Simulation summary

diamond-cubic germanium, substitutional Sb neighboring substitutional N (SbGe–NGe), ground-state configuration in each charge state; DD-r2SCAN; lowest principal elastic dipole moment at charge 0 (positive sign: defect expands the lattice): -11.1 eV; P_2 (q = 0), elastic dipole tensor eigenvalue with P_1 ≤ P_2 ≤ P_3 (positive for expansion): -11.1 eV; largest eigenvalue of the defect force-dipole tensor at charge 0 (positive when the defect expands the lattice): 8.1 eV
N_3≡As configuration, As substituting for the dangling-bond Si, near the interface of Si3N4 on the polar GaN faces, Si3N4/GaN interface #2 (N-polar, (000-1)), 1.0 Å on the amorphous Si3N4 side; HISS (remark: one site in one model; a metastable level in HSE06; includes a wider rearrangement of the stack; the same calculation in HSE06 missed its lab check); -1/-2 CTL relative to the GaN VBM: 3.79 eV
near-interface dangling-bond defect on a Si atom bonded to three O atoms, in SiO2 on (001) silicon (model 4), 3.8 Å into the amorphous SiO2 from interface 1, total charge +1, reaction: Si-H + H on an anion → bare Si + H2; r2SCAN + harmonic transition-state theory (remark: one path at one site in one model; the bonds that change differ from those named; only H's modes are counted; no tunnelling; the same calculation in HSE06 missed its lab check); ratio of reverse rate constants for H and D, k_r(H)/k_r(D), at 125 °C: 1.5; ratio of reverse rate constants for H and D, k_r(H)/k_r(D), at 400 °C: 1.7
amorphous InGaZnO4 with 6.9 OH/nm², band of the bend of OH bonded to Ga and In (mixed with the bend of OH bonded to two Zn; the lower in wavenumber of 2 such; one mode per cell) at the reacting site before the step O-H* + HfCl4 → O-HfCl3* + HCl, in-plane cell area of 1.2 nm²; r2SCAN+rVV10 (remark: not checked against measurements; one small patch, and a learned potential made the glass); surface-normal component of the infrared intensity per cell: 2.2 km/mol
Si2H6* → SiH3SiH2* + H* on the Ni-terminated (100) surface of δ-Ni2Si (b < a < c setting) with 2.9 PF3/nm² preadsorbed, in-plane cell area 1.05 nm²; optB88-vdW//rev-vdW-DF2 (remark: the same calculation in rev-vdW-DF2 missed its lab check on clean surfaces' barriers; the layer rearranges into a higher form than its reference, and a lower one may exist; it may split as it lands); activation energy from the adsorbed reactant: 0.04 eV
clean Ta(110), reaction Co(C5H5)(CO)* → Co(C5H5)* + CO* (further dissociation; following CoCp(CO)2 → Co(C5H5)(CO)* + CO*; the grafted Co is bonded to four Ta of the surface), A = 1.23 nm² per surface cell; r2SCAN+rVV10 (remark: not checked against measurements); reaction energy ΔE: -0.13 eV
m-zirconium oxide, Ca-for-Zr substitution neighboring a C-for-O substitution (CaZr–CO), charge -1, spin 1/2, on the O site with 3 Zr at a mean 2.09 Å, about C1 symmetry, nucleus: C with 1 O at 1.44 Å and 2 Zr at 2.15 to 2.25 Å, part of the defect and with the most spin; hybrid DFT (HSE06); isotropic ¹³C hyperfine coupling constant: 75.5 MHz; dipolar part of the ¹³C hyperfine interaction, (A∥ − A_iso)/2: 61.4 MHz; N↑ − N↓ in the atom's Voronoi cell: 0.698 electrons; PAW-sphere s spin population of the atom: 0.022 electrons; net p-electron spin within the atom's projector augmented-wave sphere: 0.333 electrons
clean (100) surface of MgO following HBr adsorption to a coverage of 8.5 molecules/nm², removal of one surface atom as MgBr2(g), surface area of 1.41 nm² per cell; HSE06//r2SCAN+rVV10 (remark: not checked against measurements; a rebuilt layer, which a real surface needn't reach; an upper bound); minimum removal energy over the sites sampled, any ligands coming from the surface: 2.80 eV
volume diffusion of copper in aluminum; RPBE (remark: the same calculation in r2SCAN missed its lab check); substitutional Cu energy relative to the most stable Cu site there: 0.00 eV; substitutional copper–aluminum vacancy pair energy relative to the most stable copper state there: 0.64 eV
clean Co(0001), Mo atom (bonded to 8 C, and to 4 Co of the surface) of intact adsorbed Mo(C6H6)2, surface coverage 1.19 nm⁻²; r2SCAN ΔSCF on r2SCAN+rVV10 geometries (remark: not checked against measurements; partly dissociated, with a bond stretched by over 18%; about the mean of a spin-split line; less sure for a transition metal in a compound); E_B(Mo 3d5/2) + Φ(adsorbate-free surface) − E_B(Mo 3d5/2 of Mo bonded to 12 C in gas-phase Mo(C6H6)2): 0.37 eV; initial-state Mo 3d5/2 binding energy shift (vs. Mo bound to 12 C in gaseous Mo(C6H6)2, work function of the adsorbate-free surface added): 3.15 eV; final-state (FS) term of the Mo 3d5/2 CLS (ref. Mo bound to 12 C in Mo(C6H6)2 gas, adsorbate-free surface WF added): -2.78 eV
amorphous InGaZnO_x (In/Ga/Zn molar ratio 1/2/1), O atom (bonded to 3 Ga and 1 Zn; 3.45 Å from the defect) at an O vacancy with one H 2.4 Å away (charge -1; as H on metal; the missing O was bonded to 3 Ga; the metals nearest to the vacant site are Ga at 1.4 Å, Zn at 2.0 Å, Ga at 2.3 Å, Zn at 3.0 Å and Ga at 3.2 Å); DFT (r2SCAN) (remark: such values missed their lab check; a learned potential made the glass; metals trap two of the electrons, and in HSE06 such forms are almost never as stable as charge +1; the sign means little, as η is near 1); oxygen-17 quadrupolar coupling C_Q: -2.26 MHz; quadrupolar asymmetry parameter η_Q: 0.90
amorphous InGaZnO_x (In/Ga/Zn molar ratio 2/3/1), O atom (bonded to 1 In, 1 Ga and 1 Zn at 1.87 to 2.14 Å), quenched, defect-free, sample ID 7; HSE06 on r2SCAN geometries (remark: such values missed their lab check; a learned potential made the glass); oxygen-17 quadrupolar coupling C_Q: -4.60 MHz
short-circuited Ru(0001)/wurtzite AlN(0001)/Ru(0001) capacitor, 8 cation planes thick, hcp Ru strained to fit the film, abrupt single-domain model, with 1 N added for each outermost cation at its top interface, polarized toward the top interface; LDA on r2SCAN+rVV10 geometries (remark: the same calculation in HSE06 missed its lab check); φ_Bn at the interface where P points from the electrode into the film: 2.71 eV; electron SBH at the interface on the head side of the polarization vector: 2.82 eV; hole Schottky barrier height with polarization pointing away from the interface: 1.61 eV; hole injection barrier at the electrode to which the polarization points: 1.50 eV
elementary step CH3F* + * → CH3* + F* on NiAl(100) with Al termination; RPBE//rev-vdW-DF2 (remark: a structure isn't fully relaxed; the program warned about an electronic state); activation energy from the adsorbed reactant: 0.26 eV; transition-state energy relative to the gas-phase reactant: 0.26 eV
β-phase Ga2O3(-201) with an amorphous Al2O3 overlayer, O atom (bonded to 2 Al at 1.80 to 1.83 Å and 1 Ga at 1.95 Å; 2.6 Å from the defect's centre; 1.2 Å into the amorphous Al2O3 from the interface) at an O vacancy (charge 0; 0.8 Å into the β-Ga2O3 from the interface) in a stack; HSE06 ΔSCF (remark: atoms' shifts narrowly missed their lab check; one small model of the interface; the glass has partly ordered; includes this model's interface dipole); core-level O 1s binding-energy shift relative to the mean line inside the β-Ga2O3 without the defect: 1.03 eV
reactant complex of the gas-phase ligand exchange TaCp(CO)4 + AlCl3 → TaCl(CO)4 + AlCpCl2, calculated as a singlet; ωB97X-D3(BJ); Al-C bond distance (bond that forms during the reaction): 4.20 angstrom; MBO of the Al–C bond that forms in the reaction: 0.00
amorphous InGaZnO_x (In/Ga/Zn molar ratio 2/1/3), In atom (bonded to 6 O at 2.09 to 2.47 Å), quenched, defect-free, sample ID 6; DFT (r2SCAN) (remark: such values missed their lab check, which had only other elements; a learned potential made the glass; the sign means little, as η is near 1); ¹¹⁵In NMR quadrupolar coupling parameter C_Q: 125 MHz; quadrupolar asymmetry parameter η_Q: 0.92
gaseous MoO2H(iPr-amd), name: (N,N'-diisopropylacetamidinato)hydridodioxomolybdenum; G0W0@ωB97X-D3(BJ)//ωB97X-D3(BJ) (remark: not checked against measurements); ionization energy of occupied level 19, counted from the highest, degenerate levels grouped: 15.9 eV; ionization energy of occupied level 20, counted from the highest, degenerate levels grouped: 16.9 eV; ionization energy of occupied level 21, counted from the highest, degenerate levels grouped: 17.4 eV; ionization energy of occupied level 22, counted from the highest, degenerate levels grouped: 18.1 eV; ionization energy of occupied level 23, counted from the highest, degenerate levels grouped: 19.3 eV; ionization energy of occupied level 24, counted from the highest, degenerate levels grouped: 20.7 eV
chlorine substituting for oxygen in amorphous gallium zinc oxide with Ga:Zn = 1:1, at the oxygen site bound to gallium at 1.83 and 1.88 Å and to zinc at 1.99 Å before defect formation; hybrid DFT (HSE06) (remark: a learned potential made the glass; not checked against measurements; one site in one model; one of its charges may have a lower form; includes a lasting rearrangement of the glass); transition level (1+/1-) below E_c: -0.12 eV
sapphire (aluminium oxide), Zn-for-Al substitution neighboring a Hf-for-Al substitution (ZnAl–HfAl), charge -1, spin 1/2, about C1 symmetry, nucleus: Al with 6 O at 1.78 to 2.01 Å, 3.63 Å from the atom with the most spin; r2SCAN on HSE06 geometries; quadrupole coupling constant C_Q(²⁷Al): -6.55 MHz; N↑ − N↓ in the atom's Voronoi cell: 0.006 electrons
a-Ga-Zn-O (cation ratio Ga:Zn = 1:2), Zn atom (bonded to 4 O; 3.80 Å from the defect) at an O vacancy (charge 0; the missing O was bonded to 1 Ga and 3 Zn; nearest metals Zn at 1.6 Å, Zn at 1.7 Å, Ga at 1.8 Å, Zn at 2.3 Å and Zn at 3.5 Å); LAK on r2SCAN geometries (remark: such values missed their lab check; a learned potential made the glass); ⁶⁷Zn quadrupole coupling constant (C_Q): -21.6 MHz
aluminium nitride (space group P6_3mc), cleavage along the (10-14) plane, wurtzite, fracture between planes separated by 0.38 Å, exposing Al on both cleaved faces; DFT (r2SCAN); surface broken bond density D_b: 16.3 per nm²; longitudinal modulus along the plane normal: 378 GPa
SiF3–SbH2 cluster model of Sb-doped silicon with its Si–Sb bond cleaved by HF2⁻ in aqueous solution, 3 additional explicit water molecules, 1 M etchant, associative mechanism; ωB97M-V/SMD//B3LYP-D4 (remark: this method missed its lab check; the vibrations don't confirm a saddle); electronic energy of the third saddle point (Si-Sb breaking) relative to the separated-reactant limit: -65.2 kJ mol⁻¹
reaction RhCp(CO)2* → Rh(CO)2* + (Cp)* on Rh(211) precovered with 7.9 NH per nm², in-plane cell area 1.78 nm²; r2SCAN+rVV10//rev-vdW-DF2 (remark: the same calculation in rev-vdW-DF2 missed its lab check on clean surfaces' barriers; an adsorbate's ring lies on the surface, and has nearly left its metal; the slab's lower magnetic state isn't used); activation energy from the adsorbed reactant: 1.25 eV
Ni2Al3 (space group P-3m1), vacancy-mediated migration of K, on the Al sublattice, in a pair with one Al vacancy; PBEsol on r2SCAN geometries (remark: not checked against measurements; the host rearranges differently round the pair and the lone vacancy); solute–vacancy binding energy (positive = attractive): 3.45 eV
ferroelectric LN (space group R3c), K-for-Nb substitution (KNb); DFT (r2SCAN); r_min(K–O), charge state q = -2: 2.35 angstrom; distance of the K atom from the lattice site, charge -2: 0.45 angstrom; r_min(K–O), charge state q = -4: 2.31 angstrom; distance of the K atom from the lattice site, charge -4: 0.19 angstrom
amorphous In-Ga oxide (In:Ga = 1:1), In atom (neighbours O at 2.05, 2.06, 2.08, 2.22 and 2.23 Å; nearest metal In at 3.29 Å; 2.56 Å from the defect) at interstitial H (charge +1; as a hydroxyl; nearest metals Ga at 2.4 Å, In at 2.6 Å, In at 2.6 Å, In at 2.7 Å and In at 2.9 Å); HSE06 on r2SCAN geometries (remark: such values missed their lab check, which had only other elements; a learned potential made the glass); ¹¹⁵In NMR quadrupolar coupling parameter C_Q: 212 MHz; quadrupolar asymmetry parameter η_Q: 0.55
amorphous InGaZnO_x (In/Ga/Zn molar ratio 1/4/1), O atom (bonded to 1 In and 2 Ga; to 1 In, 2 Ga and 1 Zn without the defect; 3.42 Å from the defect) at interstitial H (charge -1; as a hydroxyl; nearest metals Ga at 2.5 Å, Ga at 2.5 Å, Ga at 2.7 Å, Ga at 2.9 Å and Zn at 2.9 Å); DFT (r2SCAN) (remark: not checked against measurements; a learned potential made the glass; metals trap two of the electrons, and in HSE06 such forms are almost never as stable as charge +1; includes a lasting rearrangement of the glass; without the cell's charged background, about 0.2 eV higher per unit of positive charge; with the core hole its sign may differ); initial-state ΔBE(O 1s) vs. the O mean in the defect-free film: -0.48 eV; initial-state oxygen 1s core-electron binding energy minus that of the same atom without the defect: -0.59 eV
zinc blende SiGe (space group F-43m), P-for-Ge substitution neighboring a B-for-Ge substitution (PGe–BGe), ordered phase of the alloy, net charge 0, Cs point symmetry; HSE06 at r2SCAN's lattice; average B–Si bond length (4 bonds of the defect B, 64-site supercell, single k-point): 2.101 angstrom; average P–Si bond length (4 bonds of the defect P, 64-site supercell, single k-point): 2.381 angstrom
reaction AlH3(N(CH3)3)* → AlH3* + N(CH3)3* on Al-terminated γ-TiAl(110) precovered with 6.6 I per nm², in-plane cell area 1.37 nm²; r2SCAN+rVV10//rev-vdW-DF2 (remark: the same calculation in rev-vdW-DF2 missed its lab check on clean surfaces' barriers; the layer rearranges into a higher form than its reference, and a lower one may exist; it may split as it lands; the surface itself rearranges; may include a further rebuilding of the surface; no saddle, and the path may rise further; the slab's lower magnetic state isn't used); energy of the highest point on the proposed path relative to the adsorbed reactant: 1.21 eV
O vacancy with added NH near the interface of HfO2/SiO2 on Si(001) (model 2), at a depth of 0.0 Å in Si, measured from interface 1 between its upper (001) face and SiO2; DFT (r2SCAN) (remark: one site in one model; this method missed its lab check); nitrogen-hydrogen bond length, charge state 0: 1.017 angstrom; harmonic N-H stretch wavenumber, charge state 0: 3491 cm⁻¹; anharmonic ν(N-H), q = 0: 3347 cm⁻¹; harmonic ν̃(N–D) for defect charge 0: 2551 cm⁻¹; anharmonically corrected N-D stretch wavenumber for charge state 0: 2473 cm⁻¹
SiH2Cl2 adsorbed on GaAs(100)-(2×2), ending in As dimers with one H each, not dissociated, surface concentration 0.78E14 cm-2; RPBE-D3//r2SCAN+rVV10 (remark: not checked against measurements); E_slab+ads − E_slab − E_ads,free: -0.39 eV